Calculated properties

A neutral Mg vacancy (site 1 of 2) in ordered Mg0.75Zn0.25O (R-3m) (32-atom cell) was studied in DFT (PBE), where its calculated largest eigenvalue gap in the neighborhood of the Fermi level equals 3.668 eV and its calculated gap between the highest occupied and lowest unoccupied levels equals 0.000 eV. Within DFT (PBEsol), a (100)-oriented Ru2CSi surface (P21) (4.4 Å film) is found to have a work function of 4.54 eV. Within r2SCAN meta-GGA, a C-on-N substitution (site 3 of 4) in tantalum niobium nitride Ta5NbN6 (Pmm2) (1 in 12) is found to have an a-axis length of 2.950 Å, a b of 8.654 Å, a lattice constant c of 5.112 Å, a mean dopant–neighbour distance over the 6 closest atoms of 2.224 Å and a per-atom volume change ΔV/V0 of 0.486 %. Within DFT-LDA, a (11-20) film of Tl-Pb compound TlPb (about 10 Å thick ({110} on the underlying cubic axes), with Cd for the outermost Pb) is found to have a mean nearest-neighbor separation of 3.160 Å, a distance between the outermost atomic planes of 8.170 Å and a distance from a substituted site to the nearest host atom in the film of 3.069 Å.